Calculated properties

compound & space group & case & theory & strain along the (110) plane normal [%] \\
\hline
LiMg14SbO16 & P4/mmm & +1.5% biaxial strain in the (110) plane & GGA-PBEsol & -0.718 \\